{"compound": "amorphous Al₂O₃ capacitor with Mo(110) electrodes and 6.2 excess O atoms per nm²", "system": "Mo atom (bonded to 3 O at 2.21 to 2.30 Å and 7 Mo at 2.60 to 3.25 Å; in the electrode's outer plane) in a stack", "method": "r2SCAN ΔSCF", "remark": "atoms' shifts narrowly missed their lab check; one small model of the interface; the stack has a lower, rebuilt form", "Fermi-level-referenced Mo 3d5/2 binding energy (calibrated with one measured line) [eV]": 228.30, "XPS binding-energy shift of Mo 3d referenced to the average line in the electrode's interior [eV]": 0.23}
{"compound": "bare Mo(110)", "system": "surface Mo atom (bonded to 10 Mo, and to N and Hf of the adsorbate; 0.2 Å above the adsorbate-free surface's top heavy atom) beside the adsorbed product of the step Hf(NMe2)4 → Hf(NMe2)3* + NMe2*, coverage 0.89 per nm²", "method": "RPBE ΔSCF on r2SCAN+rVV10 geometries", "remark": "its lab check passed, but had no case like this; the product may have lower forms", "Mo 3d5/2 XPS peak position on a Fermi-referenced binding-energy scale calibrated with one measured line [eV]": 227.84, "Mo 3d5/2 BE shift from the substrate signal [eV]": -0.06}
{"compound": "amorphous SiO₂ capacitor with Mo(110) electrodes and 1.8 excess O atoms per nm²", "system": "Mo atom (bonded to 1 Si at 2.38 Å and 10 Mo at 2.58 to 3.12 Å; in the electrode's outer plane) in a stack", "method": "r2SCAN ΔSCF", "remark": "atoms' shifts narrowly missed their lab check; one small model of the interface; the stack has a lower, rebuilt form", "Fermi-level-referenced Mo 3d5/2 binding energy (calibrated with one measured line) [eV]": 227.70, "XPS binding-energy shift of Mo 3d referenced to the average line in the electrode's interior [eV]": -0.37}
{"compound": "β-Si₃N₄(0001) termination carrying 6.0 NH₂ + 6.0 NH per nm²", "system": "Mo atom (in F4H3MoN2; bonded to 4 F and N, and to N of the surface) of the adsorbed product of the step N-MoF5* + N2H4 → N-MoF4(NHNH2)* + HF (earlier: MoF6 binds at N-H and loses F as HF), adsorbate coverage of 0.67 per nm²", "method": "HSE06 ΔSCF on r2SCAN+rVV10 geometries", "remark": "its lab check passed, but had no case like this; its calibration, in a metal, may not carry over; the product may have lower forms; less sure, as electrons probably drifted into a level that the hole pulls down; functionals disagree widely; less sure for a transition metal in a compound", "Mo 3d5/2 XPS peak position on a binding-energy scale zeroed at the adsorbate-free surface's vacuum level and calibrated with one measured line [eV]": 235.97}
{"compound": "clean (110) surface of RuAl", "system": "Mo atom (in Cl3MoO; bonded to O and 3 Cl, and to 2 Ru of the surface) of reacted MoOCl4 (split into Cl3MoO (on Al and Ru) and Cl (on Al and Ru)), adsorbate coverage of 1.00 per nm²", "method": "r2SCAN ΔSCF on r2SCAN+rVV10 geometries", "remark": "its lab check passed, but had no case like this; its calibration, in a metal, may not carry over; other products may be lower; less sure for a transition metal in a compound", "Mo 3d5/2 XPS peak position on a Fermi-referenced binding-energy scale calibrated with one measured line [eV]": 229.25}
{"compound": "bare Cu(111)", "system": "Mo atom (in Cl2Mo; bonded to 2 Cl, and to 4 Cu of the surface) of the adsorbed product of the step MoCl3* → MoCl2* + Cl* (earlier: MoCl5 dissociates at its bond to Cl, then the fragment gives Cl to the face), coverage 1.14 per nm²", "method": "r2SCAN ΔSCF on r2SCAN+rVV10 geometries", "remark": "its lab check passed, but had no case like this; its calibration, in a metal, may not carry over; the product may have lower forms; about the mean of a spin-split line; less sure for a transition metal in a compound", "Mo 3d5/2 XPS peak position on a Fermi-referenced binding-energy scale calibrated with one measured line [eV]": 227.52}
{"compound": "uncovered (0001) face of cobalt", "system": "Mo atom (bonded to 5 Cl, and to 4 Co of the surface) of intact adsorbed MoCl5, adsorbate coverage of 1.19 per nm²", "method": "r2SCAN ΔSCF on r2SCAN+rVV10 geometries", "remark": "its lab check passed, but had no case like this; its calibration, in a metal, may not carry over; at best metastable, as a reacted form is lower; about the mean of a spin-split line; may include a change of magnetic state; less sure for a transition metal in a compound", "Mo 3d5/2 XPS peak position on a Fermi-referenced binding-energy scale calibrated with one measured line [eV]": 228.23}
{"compound": "bare α-Al2O3(0001)", "system": "Mo atom (in Cl4Mo; bonded to 4 Cl, and to 3 O of the surface) of the adsorbed product of the step MoCl5 → MoCl4* + Cl*, coverage 0.73 per nm²", "method": "PBEsol ΔSCF on r2SCAN+rVV10 geometries", "remark": "its lab check passed, but had no case like this; its calibration, in a metal, may not carry over; the product may have lower forms; less sure, as electrons probably drifted into a level that the hole pulls down; about the mean of a spin-split line; functionals disagree widely; less sure for a transition metal in a compound", "Mo 3d5/2 XPS peak position on a binding-energy scale zeroed at the adsorbate-free surface's vacuum level and calibrated with one measured line [eV]": 236.38}
{"compound": "uncovered (0001) face of ruthenium", "system": "Mo atom (bonded to 5 C, and to 4 Ru of the surface) of intact adsorbed Mo(C6H6)2, adsorbate coverage of 0.99 per nm²", "method": "RPBE ΔSCF on r2SCAN+rVV10 geometries", "remark": "its lab check passed, but had no case like this; partly dissociated, with a bond stretched by over 18%; its calibration, in a metal, may not carry over; at best metastable, as a reacted form is lower; less sure for a transition metal in a compound", "Mo 3d5/2 XPS peak position on a Fermi-referenced binding-energy scale calibrated with one measured line [eV]": 227.78}
{"compound": "am-HfO₂ with a surface OH concentration of 6.7 per nm²", "system": "Mo atom (bonded to 2 O and 2 Cl, and to 2 O of the surface) of intact adsorbed MoO2Cl2, adsorbate coverage of 0.84 per nm²", "method": "r2SCAN ΔSCF on r2SCAN+rVV10 geometries", "remark": "its lab check passed, but had no case like this; one small patch, and a learned potential made the glass; its calibration, in a metal, may not carry over; less sure, as electrons probably drifted into a level that the hole pulls down; functionals disagree widely; less sure for a transition metal in a compound", "Mo 3d5/2 XPS peak position on a binding-energy scale zeroed at the adsorbate-free surface's vacuum level and calibrated with one measured line [eV]": 237.37}
{"compound": "clean (101)-oriented anatase-type TiO₂ surface", "system": "Mo atom (in MoO2; bonded to 2 O, and to 2 O of the surface) of the adsorbed product of the step MoO2Cl* → MoO2* + Cl* (earlier: MoO2Cl2 dissociates at its bond to Cl), adsorbate coverage of 0.86 per nm²", "method": "PBEsol ΔSCF on r2SCAN+rVV10 geometries", "remark": "its lab check passed, but had no case like this; its calibration, in a metal, may not carry over; the product may have lower forms; functionals disagree widely; less sure for a transition metal in a compound", "Mo 3d5/2 XPS peak position on a binding-energy scale zeroed at the adsorbate-free surface's vacuum level and calibrated with one measured line [eV]": 237.02}
{"compound": "uncovered (110) face of tungsten", "system": "Mo atom (in Cl2MoO; bonded to O and 2 Cl, and to 2 W of the surface) of the adsorbed product of the step MoO2Cl2 → MoOCl2* + O*, adsorbate coverage of 0.88 per nm²", "method": "r2SCAN ΔSCF on r2SCAN+rVV10 geometries", "remark": "its lab check passed, but had no case like this; its calibration, in a metal, may not carry over; the product may have lower forms; less sure for a transition metal in a compound", "Mo 3d5/2 XPS peak position on a Fermi-referenced binding-energy scale calibrated with one measured line [eV]": 228.00}
{"compound": "Si₀.₅Ge₀.₅(100) with all dimers as OH–Si–Ge–H, alternating in orientation along the row", "system": "Mo atom (in ClMoO2; bonded to 2 O and Cl, and to O of the surface) of the adsorbed product of the step O-H* + MoO2Cl2 → O-MoO2Cl* + HCl, adsorbate coverage of 0.82 per nm²", "method": "HSE06 ΔSCF on r2SCAN+rVV10 geometries", "remark": "its lab check passed, but had no case like this; one random arrangement of the alloy; its calibration, in a metal, may not carry over; the product may have lower forms; less sure, as electrons probably drifted into a level that the hole pulls down; functionals disagree widely; less sure for a transition metal in a compound", "Mo 3d5/2 XPS peak position on a binding-energy scale zeroed at the adsorbate-free surface's vacuum level and calibrated with one measured line [eV]": 236.97}